Calculated properties

formula & symmetry & functional & remark & highest-frequency Γ mode without LO–TO splitting [cm^-1] \\
\hline
HfO8Si2Sn & I-4m2, #119 & SevenNet-l3i5+D3(BJ) (machine-learned potential) & without LO-TO splitting & 989 \\